Calculated properties

HSE06 predicts that nitrogen-site chlorine in AlN (aluminum nitride) (neutral charge state, relaxed off-site Cl configuration) has a closest Cl···Al contact distance among Al atoms adjacent to Cl or to its site before relaxation of 2.14 angstrom, a k_stretch(Cl–Al) for the Al closest to Cl among those adjacent to it or to its initial site of 9.8 eV/Å², a chlorine–aluminum separation (2nd–4th closest Al atoms neighbouring Cl or its initial position) of 2.35 angstrom and a Cl–Al bond-stretching force constant (2nd to 4th closest Al atoms among the neighbours of Cl and of its original site) of 3.5 eV/Å².
GGA-PBEsol predicts that arsenic-site chlorine in AlAs (aluminum arsenide) (q = +2) has a minimum chlorine–aluminum separation r_min of 2.66 angstrom and an interatomic distance r between Cl and its 2nd–4th closest Al atoms of 2.71 angstrom.
HSE06 predicts that phosphorus-site chlorine in zincblende AlP (q = +2) has a chlorine–aluminum distance for the 4 closest aluminum neighbors of 2.64 angstrom and a stretching force constant between chlorine and each of its 4 nearest aluminum atoms of -0.6 eV/Å².